With r2SCAN, we obtain for a Ga atom (bonded to 4 O; 1.57 Å from the defect) at an O vacancy (charge +2; the missing O was bonded to 2 Ga; nearest metals Ga at 1.6 Å, Ga at 2.7 Å, Zn at 2.8 Å, Ga at 3.1 Å and In at 3.5 Å) in amorphous In-Ga-Zn-O (In:Ga:Zn = 1:3:2) (remark: not checked against measurements; a learned potential made the glass; includes a lasting rearrangement of the glass; without the cell's charged background, about 0.2 eV higher per unit of positive charge; with the core hole its sign may differ) an initial-state Ga 1s core-level shift (CLS) from the mean Ga binding energy in the defect-free film of -0.04 eV and a Ga 1s binding energy shift in the initial-state approximation, relative to the same atom without the defect of 0.32 eV.
Calculations on a Ga atom (bonded to 4 O; 3.10 Å from the defect) at interstitial H (charge -1; as H on metal; nearest metals Zn at 1.7 Å, Zn at 1.7 Å, Ga at 2.5 Å, Ga at 3.1 Å and Ga at 3.3 Å) in amorphous gallium-zinc oxide (2:1 Ga:Zn) with r2SCAN (remark: not checked against measurements; a learned potential made the glass; usually not the lowest form at this charge; includes a lasting rearrangement of the glass; without the cell's charged background, about 0.2 eV higher per unit of positive charge; with the core hole its sign may differ) yield an initial-state Ga 1s core-level shift (CLS) from the mean Ga binding energy in the defect-free film of 0.06 eV and a Ga 1s binding energy shift in the initial-state approximation, relative to the same atom without the defect of -0.28 eV.
Calculations on a Ga atom (bonded to 4 O; 3.55 Å from the defect) at an O vacancy holding one H (charge -1; as H on metal; the missing O was bonded to 1 In and 2 Ga; nearest metals Ga at 1.3 Å, Ga at 1.8 Å, In at 2.4 Å, Ga at 3.1 Å and Ga at 3.6 Å) in amorphous In-Ga oxide (In:Ga = 1:5) with r2SCAN (remark: not checked against measurements; a learned potential made the glass; the structure isn't a minimum in HSE06; it may ionize in a larger cell; metals trap two of the electrons, and in HSE06 such forms are almost never as stable as charge +1; without the cell's charged background, about 0.2 eV higher per unit of positive charge; with the core hole its sign may differ) yield an initial-state Ga 1s core-level shift (CLS) from the mean Ga binding energy in the defect-free film of -0.19 eV and a Ga 1s binding energy shift in the initial-state approximation, relative to the same atom without the defect of -0.14 eV.
Calculations on a Ga atom (bonded to 4 O and 1 H; to 4 O without the defect; 1.74 Å from the defect) at an O vacancy with one H 3.9 Å away (charge -1; as H on metal; the missing O was bonded to 2 Ga and 1 Zn; the metals nearest to the vacant site are Ga at 1.3 Å, Ga at 2.1 Å, In at 2.1 Å, Ga at 3.3 Å and Ga at 3.4 Å) in amorphous In-Ga-Zn-O (In:Ga:Zn = 1:2:1) with r2SCAN (remark: not checked against measurements; a learned potential made the glass; metals trap two of the electrons, and in HSE06 such forms are almost never as stable as charge +1; without the cell's charged background, about 0.2 eV higher per unit of positive charge; with the core hole its sign may differ) yield an initial-state Ga 1s core-level shift (CLS) from the mean Ga binding energy in the defect-free film of 0.14 eV and a Ga 1s binding energy shift in the initial-state approximation, relative to the same atom without the defect of 0.24 eV.
Calculations on a Ga atom (bonded to 4 O; 3.76 Å from the defect) at interstitial H (charge +1; as a hydroxyl; nearest metals Ga at 2.3 Å, Zn at 2.4 Å, Zn at 2.8 Å, Ga at 3.0 Å and Ga at 3.3 Å) in amorphous gallium-zinc oxide (5:1 Ga:Zn) with r2SCAN (remark: not checked against measurements; a learned potential made the glass; without the cell's charged background, about 0.2 eV higher per unit of positive charge; with the core hole its sign may differ) yield an initial-state Ga 1s core-level shift (CLS) from the mean Ga binding energy in the defect-free film of -0.02 eV and a Ga 1s binding energy shift in the initial-state approximation, relative to the same atom without the defect of -0.03 eV.
With r2SCAN, we obtain for a Ga atom (bonded to 4 O; 3.25 Å from the defect) at interstitial H (charge +1; as a hydroxyl; nearest metals Ga at 2.4 Å, Ga at 2.7 Å, Ga at 3.1 Å, Ga at 3.3 Å and Ga at 3.3 Å) in amorphous Ga2O3 (remark: not checked against measurements; a learned potential made the glass; without the cell's charged background, about 0.2 eV higher per unit of positive charge; with the core hole its sign may differ) an initial-state Ga 1s core-level shift (CLS) from the mean Ga binding energy in the defect-free film of -0.10 eV and a Ga 1s binding energy shift in the initial-state approximation, relative to the same atom without the defect of 0.13 eV.
With r2SCAN, we obtain for a Ga atom (bonded to 5 O; 2.49 Å from the defect) at interstitial H (charge -1; as a hydroxyl; nearest metals Ga at 2.5 Å, In at 2.7 Å, In at 2.9 Å, In at 2.9 Å and In at 3.0 Å) in amorphous In-Ga-Zn-O (In:Ga:Zn = 3:2:1) (remark: not checked against measurements; a learned potential made the glass; it may ionize in a larger cell; metals trap two of the electrons, and in HSE06 such forms are almost never as stable as charge +1; includes a lasting rearrangement of the glass; without the cell's charged background, about 0.2 eV higher per unit of positive charge; with the core hole its sign may differ) an initial-state Ga 1s core-level shift (CLS) from the mean Ga binding energy in the defect-free film of 0.08 eV and a Ga 1s binding energy shift in the initial-state approximation, relative to the same atom without the defect of 0.19 eV.
With r2SCAN, we obtain for a Ga atom (bonded to 5 O; 3.97 Å from the defect) at an O vacancy holding two H (charge 0; as two H on metals; the missing O was bonded to 1 Ga and 2 Zn; nearest metals Ga at 1.8 Å, Zn at 2.0 Å, Zn at 2.1 Å, Zn at 2.8 Å and Zn at 3.7 Å) in amorphous gallium-zinc oxide (1:1 Ga:Zn) (remark: not checked against measurements; a learned potential made the glass; with the core hole its sign may differ) an initial-state Ga 1s core-level shift (CLS) from the mean Ga binding energy in the defect-free film of 0.35 eV and a Ga 1s binding energy shift in the initial-state approximation, relative to the same atom without the defect of 0.13 eV.
Calculations on a Ga atom (bonded to 5 O; 2.72 Å from the defect) at interstitial H (charge -1; as a hydroxyl; nearest metals Ga at 2.3 Å, Ga at 2.6 Å, In at 2.6 Å, Ga at 2.7 Å and In at 2.7 Å) in amorphous indium-gallium oxide (1:1 In:Ga) with r2SCAN (remark: not checked against measurements; a learned potential made the glass; metals trap two of the electrons, and in HSE06 such forms are almost never as stable as charge +1; includes a lasting rearrangement of the glass; without the cell's charged background, about 0.2 eV higher per unit of positive charge; with the core hole its sign may differ) yield an initial-state Ga 1s core-level shift (CLS) from the mean Ga binding energy in the defect-free film of 0.17 eV and a Ga 1s binding energy shift in the initial-state approximation, relative to the same atom without the defect of 0.19 eV.
Calculations on a Ga atom (bonded to 5 O; 3.29 Å from the defect) at an O vacancy with one H 3.3 Å away (charge -1; as H on metal; the missing O was bonded to 3 In and 1 Zn; the metals nearest to the vacant site are In at 1.7 Å, In at 2.1 Å, In at 2.5 Å, In at 2.7 Å and Zn at 3.7 Å) in amorphous In-Ga-Zn-O (In:Ga:Zn = 3:1:2) with r2SCAN (remark: not checked against measurements; a learned potential made the glass; it may ionize in a larger cell; metals trap two of the electrons, and in HSE06 such forms are almost never as stable as charge +1; without the cell's charged background, about 0.2 eV higher per unit of positive charge; with the core hole its sign may differ) yield an initial-state Ga 1s core-level shift (CLS) from the mean Ga binding energy in the defect-free film of -0.31 eV and a Ga 1s binding energy shift in the initial-state approximation, relative to the same atom without the defect of 0.02 eV.
Calculations on a Ga atom (bonded to 4 O; 3.93 Å from the defect) at an O vacancy holding one H (charge -1; as H on metal; the missing O was bonded to 3 In and 1 Zn; nearest metals In at 1.9 Å, Zn at 2.2 Å, In at 2.3 Å, In at 2.5 Å and Ga at 3.2 Å) in amorphous In-Ga-Zn oxide (In:Ga:Zn = 4:1:1) with r2SCAN (remark: not checked against measurements; a learned potential made the glass; it may ionize in a larger cell; metals trap two of the electrons, and in HSE06 such forms are almost never as stable as charge +1; without the cell's charged background, about 0.2 eV higher per unit of positive charge; with the core hole its sign may differ) yield an initial-state Ga 1s core-level shift (CLS) from the mean Ga binding energy in the defect-free film of -0.10 eV and a Ga 1s binding energy shift in the initial-state approximation, relative to the same atom without the defect of 0.00 eV.
Calculations on a Ga atom (neighbours O at 1.83, 1.86, 1.88 and 1.91 Å; nearest metal Ga at 2.84 Å; 2.13 Å from the defect) at an O vacancy (charge +2; the missing O was bonded to 1 Ga and 2 Zn; nearest metals Zn at 2.1 Å, Ga at 2.1 Å, Zn at 2.9 Å, In at 2.9 Å and Ga at 3.1 Å) in a-InGaZnO₄ obtained at a quenching rate of 3 K ps⁻¹ with r2SCAN (remark: not checked against measurements; a learned potential made the glass; includes a lasting rearrangement of the glass; without the cell's charged background, about 0.2 eV higher per unit of positive charge; with the core hole its sign may differ) yield an initial-state Ga 1s core-level shift (CLS) from the mean Ga binding energy in the defect-free film of 0.54 eV and a Ga 1s binding energy shift in the initial-state approximation, relative to the same atom without the defect of 0.56 eV.